First-principles data

compound  theory  remark  q_Bader(ads) [e]  adsorbate-induced work function change, one adsorbate per 1.01 nm² [eV]  maximum harmonic vibrational wavenumber of the adsorbate [1/cm]
adsorbed BHN(C(CH₃)(NCH₃))(CH₃) on the (111) surface of rhodium  rev-vdW-DF2  some starts fell apart, so it may be short-lived  -0.09  -1.38  3035